{"formula": "Ti3Zn", "sg": "Pmm2", "xc": "GGA-PBEsol", "average volume per atom [A^3/atom]": 16}